First-principles data

According to HSE06, Li2GaBS4 (I-4) has a theoretical E_g of 4.0 eV. According to r²SCAN, Pt2NiAl (I4/mmm) (remark: the magnetic order is undecided) has a maximum local moment m_max of 0.81 μB, a μ_0M of 0.21 T and a magnitude of the spin polarisation of the Fermi-level density of states of 77 %. According to RPBE, the (001) surface of BaIrSi (barium iridium silicide) (P4/nmm) has an energy of hydrogen adsorption with the revised Perdew–Burke–Ernzerhof (RPBE) functional of -0.16 eV, a RPBE-calculated adsorption energy E_ads for CO of -1.07 eV and a ΔE(*H) − ΔE(*CO) (GGA-RPBE) of 0.91 eV. At the r²SCAN level, Sc2Ga5RhO12 (scandium gallium rhodium oxide) (P-1) shows a density ρ of 5.41 g/cm3, an energy relative to the most stable decomposition products of 11 meV per atom and an E_coh per atom of 5.46 eV atom⁻¹.